DFT results

| compound | space group | theory | enthalpy of formation [eV/atom] |
|---|---|---|---|
| K2BaBi3MnFe5O15 | Pmmn | r2SCAN | -1.73 |